DFT results

When Ca₄PdIn₃ (space group P4/mmm) is calculated with r²SCAN, the colour parameter L* is 83, the a* value is 4, the CIELAB yellow-blue coordinate b* is 13 and the metric chroma C*_ab is 13.
We ran r²SCAN on Hf₂C (space group Fd-3m) and found that its colour parameter L* is 75, its a* value is -1, its CIELAB yellow-blue coordinate b* is 4 and its metric chroma C*_ab is 4.
When Sc₂Ru₁₂P₇ (space group P-6) is calculated with r²SCAN, the colour parameter L* is 78, the a* value is 0.00, the CIELAB yellow-blue coordinate b* is 1 and the metric chroma C*_ab is 1.
We ran r²SCAN on La₂Ag₂Zn₁₅ (space group R-3m) and found that its colour parameter L* is 85, its a* value is -1, its CIELAB yellow-blue coordinate b* is 0.00 and its metric chroma C*_ab is 1.
When Sc₄Rh₂PdGa (space group R-3m) is calculated with r²SCAN, the colour parameter L* is 66, the a* value is 6, the CIELAB yellow-blue coordinate b* is 4 and the metric chroma C*_ab is 8.
We ran r²SCAN on ScZn2Al (space group Cmcm) and found that its colour parameter L* is 81, its a* value is -1, its CIELAB yellow-blue coordinate b* is 1 and its metric chroma C*_ab is 1.
When V₂WRu₉ (space group R3m) is calculated with r²SCAN, the colour parameter L* is 86, the a* value is 0.00, the CIELAB yellow-blue coordinate b* is -1 and the metric chroma C*_ab is 1.
When CsCl-type IrGa is calculated with r²SCAN, the colour parameter L* is 74, the a* value is 2, the CIELAB yellow-blue coordinate b* is 1 and the metric chroma C*_ab is 2.
We ran r²SCAN on SrLaPt₂In₄ (space group Amm2) and found that its colour parameter L* is 78, its a* value is -2, its CIELAB yellow-blue coordinate b* is -2 and its metric chroma C*_ab is 3.
When Y2Ni3Rh (space group R-3m) is calculated with r²SCAN, the colour parameter L* is 82, the a* value is -2, the CIELAB yellow-blue coordinate b* is 2 and the metric chroma C*_ab is 3.
When ScAu₃Zn₂ (space group P-3m1) is calculated with r²SCAN, the colour parameter L* is 83, the a* value is 1, the CIELAB yellow-blue coordinate b* is 7 and the metric chroma C*_ab is 7.
We ran r²SCAN on Nb₆InSb (space group Pm-3) and found that its colour parameter L* is 79, its a* value is 2, its CIELAB yellow-blue coordinate b* is 0.00 and its metric chroma C*_ab is 2.
We ran r²SCAN on Sc₄NiIn₁₂ (space group Im-3m) and found that its colour parameter L* is 83, its a* value is 1, its CIELAB yellow-blue coordinate b* is 2 and its metric chroma C*_ab is 2.
We ran r²SCAN on Fe₂RuGa (space group P4/mmm) and found that its colour parameter L* is 82, its a* value is -1, its CIELAB yellow-blue coordinate b* is 6 and its metric chroma C*_ab is 7.
We ran r²SCAN on Ca₂Cu₄AsP₃ (space group P-4m2) and found that its colour parameter L* is 64, its a* value is 3, its CIELAB yellow-blue coordinate b* is -8 and its metric chroma C*_ab is 8.
We ran r²SCAN on MoCoB (space group Pnma) and found that its colour parameter L* is 82, its a* value is 1, its CIELAB yellow-blue coordinate b* is 4 and its metric chroma C*_ab is 4.